Calculated properties

orthorhombic PbBr2 [Pnma, no. 62], freestanding sheet, 3 ML / rev-vdW-DF2 / cleavage energy 0.2 J/m2
alpha-GeS, freestanding sheet, 1-layer-thick film / rev-vdW-DF2 (remark: doubtful) / cleavage energy 0.5 J/m2
hexagonal GaTe [P63/mmc], sheet, 1 layer / PBE+D3(BJ) / cleavage energy 0.3 J/m2
tetragonal SnCuO2 [P4mm, no. 99], freestanding sheet, 2 ML / DFT-LDA (remark: doubtful) / cleavage energy 0.5 J/m2
monoclinic HfPt2S6 [C2/m, no. 12], freestanding sheet, 2 ML / PBE+D3(BJ) / cleavage energy 0.5 J/m2
monoclinic MoReS4 [Cm, no. 8], freestanding sheet, 2 ML / vdW-DF-cx / cleavage energy 0.5 J/m2
orthorhombic SnO [Pmn2_1, no. 31], freestanding sheet, 2 ML / CHGNet 0.3.0+D3(BJ) (machine-learned potential) / cleavage energy 0.3 J/m2
orthorhombic GeTe [Ibam, no. 72], freestanding sheet, 2 ML / DFT-LDA / cleavage energy 0.1 J/m2
monoclinic PdTiMoS6 [Cm, no. 8], freestanding sheet, 3 ML / r²SCAN+rVV10 / cleavage energy 0.5 J/m2
BiSbSTe2 [R3m], sheet, 2 layers / PBE+D3(BJ) / cleavage energy 0.5 J/m2
BiSbS3 [R3m], sheet, 3 layers / PBE+D3(BJ) / cleavage energy 0.4 J/m2
monoclinic MgPb3I8 [P2/m, no. 10], freestanding sheet, 1-layer-thick film / PBE+D3(BJ) / cleavage energy 0.2 J/m2
trigonal HfSTe [P3m1, no. 156], freestanding sheet, 1-layer-thick film / PBE+D3(BJ) / cleavage energy 0.4 J/m2
CdSn5O6 [Pmm2], sheet, 2 layers / DFT-LDA / cleavage energy 0.6 J/m2
rhombohedral ScSbSe2Te [R3m, no. 160], freestanding sheet, 2 ML / MACE-MPA-0+D3(BJ) (machine-learned potential) / cleavage energy 0.6 J/m2
monoclinic InGaSSe [Cm, no. 8], freestanding sheet, 2 ML / PET-OMAD-S+D3(BJ) (machine-learned potential) / cleavage energy 0.5 J/m2